DFT results

According to RPBE + harmonic transition-state theory on rescaled r2SCAN geometries and vibrations, P_i diffusion in Ta2N (ditantalum nitride) [P-31m] (at rest P takes a site of N and pushes that atom out, in the fastest direction, within the (001) plane) (remark: not checked against measurements; the lowest interstitial has a host atom off its site, which may take a high barrier to reach; in the undisturbed crystal it would dissolve less, bind to vacancies more strongly and perhaps move faster; one saddle of the network is mostly a move of host atoms, with an assumed prefactor; reaching this path from the most stable site may cost more) has a common logarithm of the diffusion constant in m² s⁻¹ at 100 °C of -40.3, a common logarithm of the diffusion constant in m² s⁻¹ at 400 °C of -25.4, a common logarithm of the diffusion constant in m² s⁻¹ at 800 °C of -18.4, an activation energy for diffusion from the Arrhenius slope at 400 °C of 2.49 eV and a log10 of the diffusion pre-exponential factor D_0 (m²/s) at 400 °C of -6.7.

At the r2SCAN + harmonic transition-state theory level, C migration by the interstitial mechanism in WN [Pm-3m] (on the way C takes a site of N and pushes that atom out) (remark: not checked against measurements; a lower path may have been missed; reaching this path from the most stable site may cost more) shows a common logarithm of the diffusion constant in m² s⁻¹ at 100 °C of -81.9, a common logarithm of the diffusion constant in m² s⁻¹ at 400 °C of -47.6, a common logarithm of the diffusion constant in m² s⁻¹ at 800 °C of -31.8, an activation energy for diffusion from the Arrhenius slope at 400 °C of 5.69 eV and a log10 of the diffusion pre-exponential factor D_0 (m²/s) at 400 °C of -5.0.

According to PBEsol + harmonic transition-state theory on rescaled r2SCAN geometries and vibrations, an added sulfur atom in amorphous Ti42Si8N50 (mean over cells, no tunneling) (remark: not checked against measurements; the glass itself settled at a site, which makes this unsure; a most stable site has a host atom moved to another place, and a lower one may have been missed; mostly host atoms move at a saddle, so the prefactor is poor; a cell of the glass isn't fully settled; the settled glass's own saddles weren't calculated, which makes the barrier unsure; a site's energy may be too low, if the glass itself settled; for H in metallic glasses such barriers are mostly above the measured ones; a learned potential made the glass; may be off by several orders of magnitude) has a log10 diff. coeff. (m²/s) at 25 °C of -69.7, a log10 diff. coeff. (m²/s) at 100 °C of -57.1 and a log10 diff. coeff. (m²/s) at 400 °C of -34.6.

According to PBEsol + harmonic transition-state theory on rescaled r2SCAN geometries and vibrations, C_i diffusion in ZrSi2 (zirconium disilicide) [Cmcm] (in the fastest direction, along [001]) (remark: not checked against measurements; the barrier within one plane is at rougher settings; the barrier for three-dimensional diffusion is at rougher settings; one hop wasn't confirmed by a DFT saddle, so a barrier may be higher; most of the impurity would be trapped at vacancies, so a measured diffusivity would be lower) has a common logarithm of the diffusion constant in m² s⁻¹ at 100 °C of -21.5, a common logarithm of the diffusion constant in m² s⁻¹ at 400 °C of -14.5, a common logarithm of the diffusion constant in m² s⁻¹ at 800 °C of -11.3, an activation energy for diffusion from the Arrhenius slope at 400 °C of 1.15 eV and a log10 of the diffusion pre-exponential factor D_0 (m²/s) at 400 °C of -5.9.